Computed values

monoclinic CaGa4 in #12, H_{i} by r²SCAN (remark: in a cell of 10 atoms) → binding energy for single-H insertion -0.69 eV, change in cell volume induced by one extra hydrogen atom 9.4 Å^3
FeSi-type PtAl, H_{i} by r²SCAN → binding energy for single-H insertion -1.21 eV, change in cell volume induced by one extra hydrogen atom 4.2 Å^3, change in total magnetization of the cell upon insertion of one H atom 0.00 Bohr magnetons
tetragonal ZrIn3 in #139, H_{i} by r²SCAN → binding energy for single-H insertion -0.31 eV, change in cell volume induced by one extra hydrogen atom 2.9 Å^3, change in total magnetization of the cell upon insertion of one H atom 0.00 Bohr magnetons
Fe2CoSn3 in Cmmm, interstitial H by r²SCAN → binding energy for single-H insertion 0.09 eV, change in cell volume induced by one extra hydrogen atom 0.0 Å^3, change in total magnetization of the cell upon insertion of one H atom -0.43 Bohr magnetons, net moment loss −ΔM on addition of one H atom 0.43 Bohr magnetons
cubic LiCa6Cu22 in #225, H_{i} by r²SCAN (remark: in a cell of 29 atoms) → binding energy for single-H insertion 1.01 eV, change in cell volume induced by one extra hydrogen atom -6.4 Å^3
rock salt VC, H_{i} by r²SCAN → binding energy for single-H insertion -1.79 eV, change in cell volume induced by one extra hydrogen atom 3.4 Å^3, change in total magnetization of the cell upon insertion of one H atom 0.00 Bohr magnetons
tetragonal Rh2InAl in #123, H_{i} by r²SCAN → binding energy for single-H insertion -0.75 eV, change in cell volume induced by one extra hydrogen atom 4.4 Å^3, change in total magnetization of the cell upon insertion of one H atom 0.00 Bohr magnetons
Hf5Zr6N15 in C2/m, interstitial H by r²SCAN → binding energy for single-H insertion 2.02 eV, change in cell volume induced by one extra hydrogen atom 1.8 Å^3, change in total magnetization of the cell upon insertion of one H atom 0.00 Bohr magnetons
NaPdIn2Pb2 in Cmcm, interstitial H by r²SCAN → binding energy for single-H insertion -0.26 eV, change in cell volume induced by one extra hydrogen atom 3.2 Å^3, change in total magnetization of the cell upon insertion of one H atom 0.00 Bohr magnetons
tetragonal Sc6V24C25 in #83, H_{i} by r²SCAN → binding energy for single-H insertion 0.45 eV, change in cell volume induced by one extra hydrogen atom 0.3 Å^3, change in total magnetization of the cell upon insertion of one H atom 0.00 Bohr magnetons
blue gold (AuIn2), H_{i} by MS2 (remark: in a cell of 12 atoms) → binding energy for single-H insertion -0.99 eV, change in cell volume induced by one extra hydrogen atom 6.8 Å^3
Ba2Pt in Pnma, interstitial H by r²SCAN → binding energy for single-H insertion 0.43 eV, change in cell volume induced by one extra hydrogen atom -9.4 Å^3, change in total magnetization of the cell upon insertion of one H atom 0.00 Bohr magnetons
orthorhombic Ni6RuPt5 in #47, H_{i} by r²SCAN → binding energy for single-H insertion -0.19 eV, change in cell volume induced by one extra hydrogen atom 1.5 Å^3, change in total magnetization of the cell upon insertion of one H atom -1.33 Bohr magnetons, net moment loss −ΔM on addition of one H atom 1.33 Bohr magnetons
hexagonal CaNi4B in #191, H_{i} by PBEsol → binding energy for single-H insertion 0.52 eV, change in cell volume induced by one extra hydrogen atom 2.1 Å^3, change in total magnetization of the cell upon insertion of one H atom -0.54 Bohr magnetons
rhombohedral Ba6Y6RhPd24Zn8 in #160, H_{i} by r²SCAN → binding energy for single-H insertion 0.63 eV, change in cell volume induced by one extra hydrogen atom -4.2 Å^3, change in total magnetization of the cell upon insertion of one H atom 0.00 Bohr magnetons
monoclinic Hf11N15 in #12, H_{i} by r²SCAN → binding energy for single-H insertion 2.61 eV, change in cell volume induced by one extra hydrogen atom -0.3 Å^3, change in total magnetization of the cell upon insertion of one H atom 0.68 Bohr magnetons
monoclinic Sc3V11C12 in #12, H_{i} by r²SCAN → binding energy for single-H insertion 0.53 eV, change in cell volume induced by one extra hydrogen atom 0.2 Å^3, change in total magnetization of the cell upon insertion of one H atom 0.00 Bohr magnetons
FeNi12OsZn2 in P4/mmm, interstitial H by r²SCAN → binding energy for single-H insertion -0.09 eV, change in cell volume induced by one extra hydrogen atom 1.7 Å^3, change in total magnetization of the cell upon insertion of one H atom -0.83 Bohr magnetons, net moment loss −ΔM on addition of one H atom 0.83 Bohr magnetons
orthorhombic Y2Pt in #62, H_{i} by r²SCAN → binding energy for single-H insertion 0.57 eV, change in cell volume induced by one extra hydrogen atom 1.0 Å^3, change in total magnetization of the cell upon insertion of one H atom 0.00 Bohr magnetons
orthorhombic GdMgBO4 in #62, H_{i} by r²SCAN → binding energy for single-H insertion -2.83 eV, change in cell volume induced by one extra hydrogen atom 4.1 Å^3, change in total magnetization of the cell upon insertion of one H atom 1 Bohr magnetons
Nd2ThAs3 in Immm, interstitial H by r2SCAN+rVV10 (remark: 4f moments left out) → binding energy for single-H insertion -0.32 eV, change in cell volume induced by one extra hydrogen atom 1.7 Å^3, change in total magnetization of the cell upon insertion of one H atom 0.00 Bohr magnetons
rhombohedral Y3NiPd in #146, H_{i} by r²SCAN → binding energy for single-H insertion 1.08 eV, change in cell volume induced by one extra hydrogen atom 0.7 Å^3, change in total magnetization of the cell upon insertion of one H atom 1.15 Bohr magnetons
orthorhombic LaMn2SiN in #63, H_{i} by r²SCAN → binding energy for single-H insertion -0.47 eV, change in cell volume induced by one extra hydrogen atom 1.0 Å^3, change in total magnetization of the cell upon insertion of one H atom 1 Bohr magnetons
tetragonal Tm2InSi2 in #127, H_{i} by r²SCAN (remark: 4f moments left out) → binding energy for single-H insertion -0.61 eV, change in cell volume induced by one extra hydrogen atom 1.7 Å^3, change in total magnetization of the cell upon insertion of one H atom 0.00 Bohr magnetons
Zr3Ru3SiP2 in P-62m, interstitial H by r²SCAN → binding energy for single-H insertion -0.49 eV, change in cell volume induced by one extra hydrogen atom 2.1 Å^3, change in total magnetization of the cell upon insertion of one H atom 0.00 Bohr magnetons
TiVMoN3 in P-62c, interstitial H by r²SCAN → binding energy for single-H insertion -1.05 eV, change in cell volume induced by one extra hydrogen atom 2.4 Å^3, change in total magnetization of the cell upon insertion of one H atom 0.00 Bohr magnetons
triclinic CaSc7In8Te16 in #2, H_{i} by r2SCAN+rVV10 → binding energy for single-H insertion -1.08 eV, change in cell volume induced by one extra hydrogen atom -10.7 Å^3, change in total magnetization of the cell upon insertion of one H atom 0.00 Bohr magnetons
hexagonal WMo6Be6B8 in #176, H_{i} by r²SCAN → binding energy for single-H insertion -1.74 eV, change in cell volume induced by one extra hydrogen atom 2.8 Å^3, change in total magnetization of the cell upon insertion of one H atom 0.00 Bohr magnetons
Mo3Ge2Si4 in Immm, interstitial H by r²SCAN → binding energy for single-H insertion -1.05 eV, change in cell volume induced by one extra hydrogen atom 3.1 Å^3
rhombohedral Lu3Au3Sb4 in #160, H_{i} by r²SCAN → binding energy for single-H insertion -0.54 eV, change in cell volume induced by one extra hydrogen atom -6.8 Å^3, change in total magnetization of the cell upon insertion of one H atom 0.00 Bohr magnetons
tetragonal CrTiN2 in #141, H_{i} by revTPSS (remark: in a cell of 16 atoms) → binding energy for single-H insertion -2.43 eV, change in cell volume induced by one extra hydrogen atom 3.8 Å^3
cubic Ru15Os16IrSi32 in #229, H_{i} by r²SCAN → binding energy for single-H insertion -1.97 eV, change in cell volume induced by one extra hydrogen atom 4.8 Å^3, change in total magnetization of the cell upon insertion of one H atom 0.00 Bohr magnetons